Simulation summary

RPBE//r2SCAN+rVV10 gives the reaction N-H* + Ti(NMe2)4 → N-Ti(NMe2)3* + HNMe2 (first ligand exchange) on Si(100)-(2×1), with one NH2 and one H on each dimer, and every NH2 on the same side of the row (1.18 nm² cell) (remark: not checked against measurements) an adsorption energy before reaction (negative if bound) of 0.54 eV, a reaction energy (from the separated reactants to the separated products) of 0.25 eV, a reaction energy (from the separated reactants to the adsorbed products, before desorption) of 1.38 eV and a desorption energy of the gaseous product of -1.13 eV. r2SCAN+rVV10 predicts that the etch step (*Ge)SiH2Cl + H2O(g) → *GeH + SiH2Cl(OH)(g) (H2O breaking the last Si-Ge back bond) on Ge(111) with a monolayer of H (one on each outermost Ge atom) (simulation box with 1.25 nm² in-plane area) (remark: not checked against measurements) has an adsorption energy before reaction (negative if bound) of -0.19 eV, a reaction energy (from the separated reactants to the separated products) of -0.55 eV, a reaction energy (from the separated reactants to the adsorbed products, before desorption) of -0.78 eV and a desorption energy of the gaseous product of 0.23 eV. HSE06-D3(BJ)//r2SCAN+rVV10 gives the reaction O-H* + LaCp3 → O-La(C5H5)2* + CpH (first ligand exchange) on α-cristobalite SiO2(101) slab with 4.9 single Si–OH groups per square nanometer of surface (simulation box cross-sectional area: 1.63 nm2) (remark: not checked against measurements) an adsorption energy before reaction (negative if bound) of -1.67 eV, a reaction energy (from the separated reactants to the separated products) of -0.42 eV, a reaction energy (from the separated reactants to the separated products, at the best site found) of -1.07 eV, a reaction energy (from the separated reactants to the adsorbed products, before desorption) of -1.37 eV and a desorption energy of the gaseous product of 0.94 eV.